1. Ti2NdBaO6 in No. 123: GGA-PBE (remark: 4f moments left out) net magnetic moment 0.00 μB per atom
2. ordered FrBaSb0.5As0.5 in No. 51: r²SCAN net magnetic moment 0.00 μB per atom
3. NiCrSbO6 in P42nm: r²SCAN density 6.00 g/cm³, energy above competing phases 100 meV/atom, cohesive energy 4.66 eV/atom, states at Fermi level 0.17 per eV per atom
4. VCoO4 in No. 5: r2SCAN+U volume 16.0 Å³ per atom
5. Sr4LiAs2Te in No. 140: GGA-PBE volume 32.6 Å³ per atom
6. U2Mn3Si in P63/mmc: r²SCAN formation energy -0.24 eV per atom
7. NiTlCl3 in No. 194: GGA-PBE formation energy -0.82 eV per atom
8. zirconium(II) chloride in No. 12: r2SCAN+D4 largest atomic moment 0.11 μB, magnetisation 0.00 T, size of the spin polarisation at Fermi level 40 %, lead of parallel spins over the best other order 14.2 meV per magnetic atom